Task: estimate the r2SCAN+rVV10//rev-vdW-DF2 result for the SiH3N(CH3)2/NiSi(111) adsorption system (Ni/Si-terminated, precovered with 2.6 Si atoms nm⁻²) (1.16 nm² cell) (remark: the same calculation in rev-vdW-DF2 missed its lab check on clean surfaces; an adsorbed state may be short-lived; it may split as it lands).
Answer: change in adsorption energy from the clean surface (positive if weaker) 0.39 eV

Q: What does r2SCAN+rVV10 give for the clean Mo(100) surface after uptake of 7.6 Cl atoms/nm² (0.79 nm² cell) (remark: r2SCAN+rVV10's magnetism here may be an artefact)?
A: The mean Bader charge before the modification (surface Mo bonded to 1 Cl of the added atoms) is -0.10 e, the mean Bader charge after the modification (surface Mo bonded to 1 Cl of the added atoms) is 0.29 e, the mean length of the intact back bonds to Mo before the modification (surface Mo bonded to 1 Cl of the added atoms) is 2.713 Å and the mean length of the intact back bonds to Mo after the modification (surface Mo bonded to 1 Cl of the added atoms) is 2.842 Å.

Task: estimate the scalar-relativistic r2SCAN result for an isolated pair of neutral H and Sr atoms (lowest electronic state found, spin-unrestricted).
Answer: net number of unpaired spins (0.8 Å apart) 1, net number of unpaired spins (0.9 Å apart) 1, net number of unpaired spins (1 Å apart) 1, net number of unpaired spins (1.1 Å apart) 1, net number of unpaired spins (1.2 Å apart) 1 and net number of unpaired spins (1.3 Å apart) 1

Task: estimate the PBEsol result for Ni_3 on α-cristobalite SiO2(101) with 4.9 F/nm² (lowest form found, unreacted with the surface) (remark: the same calculation in r2SCAN+rVV10 missed its lab check; an atom lies within the surface; includes the cost of raising sunken adatoms to the surface; rests on an intact structure that is metastable against reacting with the surface).
Answer: binding energy per atom against isolated adatoms (positive if bound) 0.90 eV and energy to detach one atom as an isolated adatom 2.20 eV

Task: estimate the HSE06 result for Li2Ca [Fd-3m, No. 227] (r2SCAN structure).
Answer: product ρλ of resistivity and mean free path (constant mean free path) 10.8 ×10⁻¹⁶ Ω m²

Q: What does r2SCAN+rVV10 give for an O atom (in HMgO; bonded to H and Mg, and to Zn of the surface) of the adsorbed product of the step O-Mg(C5H5)* + H2O → O-Mg(OH)* + CpH (earlier: MgCp2 binds at O-H and loses Cp as CpH) on a-InGaZnO4 (6.9 OH/nm²) (coverage 0.86 per nm²) (remark: one small patch, and a learned potential made the glass; the surface is metastable, as it has a lower form; the product may have lower forms)?
A: The bond length O-H is 0.97 Å, the bond length O-Mg is 1.99 Å, the bond length O-Zn (to the surface) is 2.02 Å and the height above the adsorbate-free surface's top heavy atom is 0.0 Å.

Q: What does PBEsol ΔSCF on r2SCAN+rVV10 geometries give for a C atom (in CH2O; bonded to 2 H and O, and to Ru of the surface) of the adsorbed product of the step OMe* → H2C=O* + H* (earlier: OMe is adsorbed alone) on bare Ru(0001) surface (coverage 0.99 per nm²) (remark: the product may have lower forms)?
A: The core-level C 1s binding energy (from the Fermi level, calibrated to one measured line) is 284.40 eV.

Q: What does PBEsol on r2SCAN+rVV10 geometries give for a shorted capacitor of tetragonal (P4mm) PbTiO3 (001) between Pt(001) electrodes (17 cation planes thick, ending in PbO, at -3% biaxial strain, fcc Pt strained to fit the film, abrupt single-domain model) (remark: not checked against measurements; a band edge may be pinned at the Fermi level)?
A: The out-of-plane electric field in the film (negative if it opposes the polarization) is -2.0 MV/cm.

Q: What does HSE06 give for the Ta_i defect in cubic yttrium oxide (remark: a lower state may be missing; spin-orbit coupling matters here, and is left out; less sure for a partly filled d or f shell; the host's gap may be too narrow; this method missed its lab check)?
A: The transition level above valence band (0/-1) is 5.10 eV and the transition level below conduction band (0/-1) is 0.56 eV.

Task: estimate the PBEsol result for SrAu2 [Imma, No. 74] (r2SCAN structure, axes a < b < c).
Answer: product ρλ of resistivity and mean free path (constant mean free path, along a) 15.8 ×10⁻¹⁶ Ω m², product ρλ of resistivity and mean free path (constant mean free path, along b) 26.5 ×10⁻¹⁶ Ω m², product ρλ of resistivity and mean free path (constant mean free path, along c) 17.6 ×10⁻¹⁶ Ω m² and product ρλ of resistivity and mean free path (constant mean free path, from the conductivity's mean over directions) 19.0 ×10⁻¹⁶ Ω m²

Task: estimate the LC-ωPBE-D3(BJ)/SMD//B3LYP-D4 result for the aqueous oxidation of the Si-H bond of Si(SiH3)(PH2)(OH)-H (a cluster model of silicon with phosphorus) by H2O2 (3 further explicit waters, etchant at 1 mol/L, multistep oxidation) (remark: this method missed its lab check; the change with temperature is unreliable).
Answer: log10 of the Eyring rate per bond in s⁻¹ (80 °C, 1 mol/L of etchant) -8.9

Task: estimate the r2SCAN-D4//ωB97X-D3(BJ) result for gaseous La(iPrCp)3 (name: tris(isopropylcyclopentadienyl)lanthanum) (remark: not checked against measurements).
Answer: vertical ionization energy 6.74 eV, adiabatic ionization energy (the cation is rearranged) 6.66 eV, adiabatic electron affinity (the anion is rearranged) 0.52 eV and anion vertical detachment energy (the anion is rearranged) 0.53 eV

Q: What does DLPNO-CCSD(T)/CBS//B3LYP-D4 plus ωB97M-V/SMD solvation with no outer waters give for the aqueous equilibrium [Pt(H2O)4]²⁺ + C2O4²⁻ ⇌ [Pt(C2O4)(H2O)2] + 2 H2O (ligand, in any protonation state: oxalate) (remark: the same calculation in ωB97M-V/SMD missed its lab check; the method's mean absolute error on like measurements is 9.5 log units)?
A: The log10 of the binding constant at 25 °C is 27.9.

Task: estimate the RPBE//rev-vdW-DF2 result for splitting of Ti(CH3)(NH2)Cl3* into Ti(NH2)Cl3* + CH3* on the mixed nitrogen/titanium-terminated TiN(100) surface.
Answer: activation barrier from the adsorbed reactant 1.13 eV

Q: What does ωB97M-V//r2SCAN+rVV10 give for MeCHO adsorbed on Si(100)-(2×1), with one OH and one H on each dimer, and every OH on the same side of the row (coverage 0.85 per nm², reacted: its O on 1 Si, 1 of its C on 1 Si, inserted into a surface bond, and in the surface 1 Si-Si bond opened) (remark: not checked against measurements; other products may be lower)?
A: The reactive adsorption energy from the gas (negative if exothermic) is -1.89 eV.

Task: estimate the r2SCAN+rVV10 result for tetragonal (P42/nmc) HfO2 with Tb on 12.5% of the cation sites and compensating vacancies on 3.12% of the O sites (stress-free, one quasi-random Hf28Tb4O62 cell) (remark: not checked against measurements; the tetragonal cell is distorted, and is tetragonal only on average).
Answer: shortest edge of the pseudocubic cell 5.110 Å, middle edge of the pseudocubic cell 5.113 Å and longest edge of the pseudocubic cell 5.133 Å

Q: What does ωB97M-V//r2SCAN+rVV10 give for the reaction O-H* + HfCpCl3 → O-Hf(C5H5)Cl2* + HCl (HfCpCl3 = trichloro(cyclopentadienyl)hafnium) on hydroxylated m-ZrO2(-111) surface (4.5 bridging OH/nm²) (1.33 nm² cell) (remark: r2SCAN+rVV10 missed its lab check on barriers; a higher saddle may lie on the way; an unconfirmed saddle; includes a rearrangement of the surface)?
A: The activation barrier (from the adsorbed state) is 1.64 eV.

Task: estimate the r2SCAN result for a Ga atom (bonded to 5 O; 3.54 Å from the defect) at interstitial H (charge +1; as a hydroxyl; nearest metals Ga at 2.2 Å, Ga at 2.3 Å, Ga at 2.6 Å, Ga at 2.9 Å and Ga at 2.9 Å) in amorphous Ga2O3 (remark: not checked against measurements; a learned potential made the glass; includes a lasting rearrangement of the glass; without the cell's charged background, about 0.2 eV higher per unit of positive charge; with the core hole its sign may differ).
Answer: initial-state Ga 1s binding-energy shift (relative to its element's mean in the defect-free film) 0.02 eV and initial-state Ga 1s binding-energy shift (relative to the same atom without the defect) -0.04 eV

Task: estimate the r2SCAN result for an In atom (neighbours O at 2.06, 2.11, 2.12, 2.13, 2.40 and 2.47 Å; nearest metal In at 3.11 Å; 4.9 Å from the defect) at an O vacancy (charge +1; the missing O was bonded to 2 In and 2 Ga; nearest metals Ga at 1.8 Å, Ga at 1.9 Å, In at 2.2 Å, In at 2.4 Å and Ga at 3.5 Å) in amorphous In-Ga-Zn-O (In:Ga:Zn = 3:2:1) (remark: a learned potential made the glass; this form is never the stable one in HSE06).
Answer: net s spin on the atom (in its PAW sphere) 0.004 electrons, net p spin on the atom (in its PAW sphere) 0.005 electrons and net d spin on the atom (in its PAW sphere) 0.002 electrons

Q: What does PBEsol on HSE06 geometries give for the N_i defect in beta-silicon nitride (charge -2, spin 1/2, about C1 symmetry, nucleus: Si with 5 N at 1.77 to 1.86 Å, 1.79 Å from the atom with the most spin) (remark: this charge is never the stable one)?
A: The net spin on the atom (in its Voronoi cell) is 0.005 electrons.

Q: What does DD-PBE0 give for H interstitial in an amorphous In-Ga mixed oxide (In:Ga = 2:1 by moles of metal) (180-atom sample no. 7) (remark: a learned potential made the glass; the activation energy is too high, to judge by measurements)?
A: The long-range migration barrier from the deepest site (charge +1) is 1.51 eV.

Q: What does HSE06 on r2SCAN geometries give for an O atom (bonded to 3 Ga; 2.17 Å from the defect) at an O vacancy (charge +2; the missing O was bonded to 3 Ga and 1 Zn; nearest metals Ga at 2.1 Å, Ga at 2.3 Å, Ga at 2.8 Å, Zn at 2.9 Å and Ga at 3.1 Å) in amorphous Ga-Zn oxide (Ga:Zn = 5:1) (remark: such values missed their lab check; a learned potential made the glass; includes a lasting rearrangement of the glass)?
A: The quadrupole coupling C_Q of ¹⁷O is 5.30 MHz.

Q: What does B2GP-PLYP-D3(BJ)//ωB97X-D3(BJ) give for the gas-phase dissociative ionization e⁻ + Zr(NH2)2(NMe2)2 → Zr(NH2)2(NMe2)⁺ + NMe2 + 2 e⁻ (remark: not checked against measurements)?
A: The thermochemical threshold energy at 0 K is 9.30 eV.

Q: What does optB88-vdW//rev-vdW-DF2 give for the reaction Si3H8* + Cl* → SiH3SiH2SiH2* + HCl* on Si-terminated tetragonal WSi2(112) (remark: not checked against measurements)?
A: The reaction energy (each species adsorbed separately) is 0.64 eV.

Q: What does PBEsol on HSE06 geometries give for the W_Hf defect in monoclinic hafnium oxide (charge +1, spin 1/2, about C1 symmetry, nucleus: Hf with 7 O at 2.04 to 2.23 Å, 3.42 Å from the atom with the most spin) (remark: hardly checked against measurements for such a metal; the isotropic part lacks core polarization)?
A: The isotropic ¹⁷⁷Hf hyperfine coupling a is 30.6 MHz and the axial ¹⁷⁷Hf hyperfine coupling b (A∥ = a + 2b) is 1.13 MHz.

Task: estimate the CCSD(T)//ωB97X-D3(BJ) result for the gas-phase ion-pair formation e⁻ + ZnEtF → ZnF⁻ + C2H5⁺ + e⁻ (remark: not checked against measurements).
Answer: thermochemical threshold energy at 0 K 9.28 eV

Q: What does PBE0-D3(BJ)//ωB97X-D3(BJ) give for the gas-phase dissociative ionization e⁻ + Ni(CO)2(NH3) → Ni(CO)2⁺ + NH3 + 2 e⁻ (remark: not checked against measurements; the double hybrid and the other functionals disagree)?
A: The thermochemical threshold energy at 0 K is 8.44 eV.

Q: What does scalar-relativistic MP2 give for a pair of neutral Ag and Ir atoms in vacuum (lowest electronic state found, head-on collision, by centre-of-mass energy) (remark: not checked against measurements)?
A: The distance of closest approach (at 300 eV) is 0.977 Å.

Task: estimate the scalar-relativistic r2SCAN result for a pair of neutral K and Sb atoms in vacuum (lowest electronic state found, head-on collision, by centre-of-mass energy) (remark: not checked against measurements).
Answer: distance of closest approach (at 1000 eV) 0.601 Å and distance of closest approach (at 3000 eV) 0.4071 Å

Q: What does r2SCAN give for an ordered alloy with B substituting for 1 of 4 Al atoms in AlN (aluminum nitride) [P63mc, No. 186] (wurtzite structure, neutral Al3BN4 cell of symmetry P3m1, B fills whole (0001) planes, in tension along [0001], other stresses relaxed) (remark: on a k-mesh that may miss the band edges)?
A: The calculated band gap (from the highest filled to the lowest empty level, so zero if the guest adds carriers, at 0% tensile strain) is 4.87 eV, the calculated band gap (from the highest filled to the lowest empty level, so zero if the guest adds carriers, at 1% tensile strain) is 4.83 eV, the calculated band gap (from the highest filled to the lowest empty level, so zero if the guest adds carriers, at 2.5% tensile strain) is 4.73 eV, the calculated band gap (from the highest filled to the lowest empty level, so zero if the guest adds carriers, at 5% tensile strain) is 4.45 eV, the calculated band gap (from the highest filled to the lowest empty level, so zero if the guest adds carriers, at 7.5% tensile strain) is 4.07 eV and the calculated band gap (from the highest filled to the lowest empty level, so zero if the guest adds carriers, at 10% tensile strain) is 3.64 eV.

Task: estimate the HSE06 on r2SCAN geometries result for an O atom (bonded to 2 In and 1 Ga at 1.79 to 2.11 Å) in amorphous ternary oxide containing indium and gallium in a mole ratio of 1 to 1 (defect-free, quenched sample 2) (remark: such values missed their lab check; a learned potential made the glass).
Answer: quadrupole coupling C_Q of ¹⁷O 4.74 MHz

Q: What does ωB97M-V//ωB97X-D3(BJ) give for the gas-phase dissociation As(OEt)2⁺ → As(OEt)⁺ + OEt (remark: not checked against measurements; a structure keeps a stray imaginary mode)?
A: The dissociation energy at 0 K is 4.02 eV.